Simulation summary

compound, space group, system, experiment, functional, remark, E_vac − EF [eV]
LaCuAl3, "I4mm, no. 107", "(1 0 0) surface, slab thickness = 10.6 Å", -, DFT (PBEsol), -, 3.96
LiFe6Ge4, "R-3m, no. 166", "(0001) surface, slab thickness = 6.4 Å", -, DFT (PBEsol), -, 4.94
Ta4InTe4Se4, "F-43m, no. 216", "(0 0 1) surface, slab thickness = 11.2 Å", -, DFT (PBE), -, 4.55
black arsenic, -, "2D slab, layer count 4", As (R-3m): work function = 4.72 eV (photoelectric), PBE+D3(BJ), -, 4.16
NbZrCN, "P4/mmm, no. 123", "(1 1 0) surface, slab thickness = 6.7 Å", -, DFT (PBE), -, 2.83
SrBiS2F, -, "neutral vacant F site (Va_F) in a sheet, 20 atoms/cell", -, DFT (r2SCAN), doubtful, 3.36
YGaAl2N4, "C2/m, no. 12", "(0 1 0) surface, slab thickness = 7.7 Å", -, DFT (LDA), -, 4.41
vanadium(IV) sulfide, "P4_2/mnm, no. 136", "(1 0 0) surface, slab thickness = 8.5 Å", -, DFT (PBE), -, 5.66
Li2AuGa, "F-43m, no. 216", "(1 1 0) surface, slab thickness = 8.7 Å", -, DFT (PBEsol), -, 3.92
ordered Hf0.5Ti0.5GeSi, "F222, no. 22", "(1 1 0) surface, slab thickness = 8.7 Å", -, DFT (r2SCAN), -, 4.00
RhRu2, "P-3m1, no. 164", "(10-11) surface, slab thickness = 11.0 Å", -, DFT (PBEsol), -, 4.74
MoGeSi, "I4mm, no. 107", "(1 0 0) surface, slab thickness = 8.2 Å", -, DFT (PBE), -, 4.71
L11 NiCu, -, "(11-20) surface, slab thickness = 4.9 Å", -, DFT (LDA), -, 4.91
ZrN, P63/mmc, "(10-10) surface, 11.1 Å film", ZrN (Fm-3m): work function = 3.9 eV, DFT (PBEsol), -, 4.03
tungsten disulphide, -, 2D slab, -, DFT (PBEsol), -, 5.72
Cu3Al2, C2/m, "(001) surface, 10.3 Å film", -, DFT (r2SCAN), -, 4.45
titanium disilicide, "Immm, no. 71", "(0 1 0) surface, slab thickness = 11.9 Å", TiSi2 (Fddd): work function = 3.95 eV, RPBE, -, 4.24
ruthenium metal, -, "slab cut parallel to the (0001) plane, around 8 angstroms thick, outermost ruthenium swapped out for iron", -, vdW-DF, -, 4.23
TiGeSi, "Fdd2, no. 43", "(0 1 0) surface, slab thickness = 8.6 Å", -, DFT (LDA), -, 4.09
W3GeSi5, C2, "(001) surface, 13.3 Å film", -, DFT (PBE), -, 4.44
BaCuGaP2, "I-4m2, no. 119", "(1 0 0) surface, slab thickness = 5.9 Å", -, DFT (PBE), -, 3.73
indium metal, "P6_3/mmc, no. 194", "(0001) surface, slab thickness = 13.8 Å", In (I4/mmm): work function = 4.1 eV, PBEsol+D3(BJ), -, 3.95
aluminium nitride, -, "neutral vacant N site (Va_N) in a sheet, 32 atoms/cell", -, optB88-vdW, -, 2.65
NbFeSb, F-43m, "(110) surface, 16.8 Å film", -, DFT (PBE), doubtful, 4.08